{"compound": "Co2B", "space_group": "I4/mcm", "method": "r2SCAN+rVV10", "cohesion energy [eV/atom]": 5.62}
{"compound": "InMnNi2", "space_group": "Fm-3m", "method": "r2SCAN+rVV10", "cohesion energy [eV/atom]": 4.20}
{"compound": "clinopyroxene CrLiGe2O6", "space_group": "P21/c", "method": "r2SCAN+rVV10", "cohesion energy [eV/atom]": 5.16}
{"compound": "ScCl3", "space_group": "R-3", "expt.": "cohesive energy 4.45 eV per atom (heats of formation)", "method": "DFT (r2SCAN)", "cohesion energy [eV/atom]": 4.40}
{"compound": "γ-CuTi-type AgZr", "method": "DFT (r2SCAN)", "cohesion energy [eV/atom]": 4.40}
{"compound": "B1 TiC", "expt.": "cohesive energy 7.3 eV per atom (rock salt)", "method": "DFT (r2SCAN)", "cohesion energy [eV/atom]": 7.12}
{"compound": "Heusler SnMnNi2", "space_group": "Fm-3m", "method": "DFT (r2SCAN)", "cohesion energy [eV/atom]": 4.19}
{"compound": "GdB6", "space_group": "Pm-3m", "method": "DFT (r2SCAN)", "cohesion energy [eV/atom]": 6.38}